Simulation summary

r2SCAN+rVV10 run on vitreous CaMgSi2O6, reaction Ca-O + H2 → Ca-H + H-O of one molecule with one Ca-O bond, at one 2.45 Å bond picked for a low product, with the attacked Ca bonded to 5 O, and the leaving O to 1 Si, 1 Mg and 1 Ca at angles of 98° and 137° to the bond, in the product (remark: a learned potential made the glass; other bonds change too) finished: Ca···O separation of the attacked centre and the leaving atom = 3.27 Å, distance between the attacked Ca and the attacking H of the molecule = 2.22 Å, r(attacking H···transferred H) = 2.89 Å, leaving O–transferred H separation = 0.98 Å